Calculated properties

- rhombohedral iron zinc lead oxide FeZnPb2O6 (space group R3), on the lattice of FeZnSn2O6: r²SCAN DOS near E_F (about ±0.2 eV) 0.216 states/eV per atom, spin polarization near E_F 96.16 %, largest atomic spin magnetic moment 3.292 μB
- MnCoB2 (space group Pmc21): HSE06 DOS near E_F (about ±0.2 eV) 0.203 states/eV per atom, spin polarization near E_F 27.51 %, largest atomic spin magnetic moment 2.977 μB
- orthorhombic In2GaP2As (space group Immm): TASK DOS near E_F (about ±0.2 eV) 0.471 states/eV per atom
- tetragonal Ta-Pt compound TaPt7 (space group I4/mmm): AM05 (remark: doubtful) DOS near E_F (about ±0.2 eV) 0.801 states/eV per atom
- orthorhombic Nb-Cu-Al compound NbCu3Al (space group Cmcm), +1.5% uniaxial strain along [001], other dimensions held: r²SCAN DOS near E_F (about ±0.2 eV) 0.448 states/eV per atom, energy difference ΔE with respect to the unstrained lattice 2.510 meV per atom, stress along the uniaxial loading direction (positive for tension) 3.879 GPa
- CoAg2Al2 (space group Imm2): LAK DOS near E_F (about ±0.2 eV) 0.389 states/eV per atom
- tetragonal Ti-Nb-Pd compound TiNbPd8 (space group P4/m), at 4 GPa: LDA DOS near E_F (about ±0.2 eV) 0.906 states/eV per atom
- orthorhombic Ag-Pt-Cu-Al compound AgPt3Cu2Al3 (space group Pmm2): r²SCAN DOS near E_F (about ±0.2 eV) 0.387 states/eV per atom
- tetragonal Ir-Pt-Cu compound Ir3Pt4Cu (space group P4/mmm): optB88-vdW DOS near E_F (about ±0.2 eV) 1.348 states/eV per atom
- orthorhombic Ba-Pd-Bi compound BaPdBi2 (space group Cmcm): HSE06 DOS near E_F (about ±0.2 eV) 0.304 states/eV per atom
- TaNiB (space group Cmcm), at 4 GPa: HSE06 DOS near E_F (about ±0.2 eV) 0.233 states/eV per atom
- AlAsS2 (space group P2/c), at 1.5 GPa: LDA DOS near E_F (about ±0.2 eV) 0.163 states/eV per atom
- tetragonal titanium tantalum vanadium nitride Ti2TaVN2 (space group P4mm): HSE06 DOS near E_F (about ±0.2 eV) 0.305 states/eV per atom
- orthorhombic C3Si2 (space group Imma): GGA-PBEsol DOS near E_F (about ±0.2 eV) 0.107 states/eV per atom
- tetragonal Ca-Pt-Au compound CaPt2Au4 (space group I4/mmm), +2.4% uniaxial strain along [110]: WC DOS near E_F (about ±0.2 eV) 0.419 states/eV per atom
- Hf3Co4Al (space group R-3m): rev-vdW-DF2 DOS near E_F (about ±0.2 eV) 0.591 states/eV per atom, spin polarization near E_F 8.55 %, largest atomic spin magnetic moment 0.885 μB